DFT results

crystal	functional	result
trigonal TiSe2(0001)/cubic Ta(111)	r2SCAN+rVV10	work of separation 2.20 J m-2; minimum distance across the interface d_min 2.50 Å; work function difference (TiSe2 minus Ta) 1.54 eV
R-3m BaGeF6(10-10) on P21 HfZrO4(001) [ferroelectric hafnia (100)]	r2SCAN+rVV10	work of separation 0.653 J m-2; minimum distance across the interface d_min 2.30 Å; potential step due to the interface dipole -0.688 eV